{"compound": "Hf2Sn", "space_group": "P63/mmc", "system": "spin-orbit: if heavy", "method": "derived from Eliashberg theory (on r²SCAN's linear response, with PBEsol's spin-orbit correction)", "defect-free depairing current density jdp [MA/cm²]": 0.00}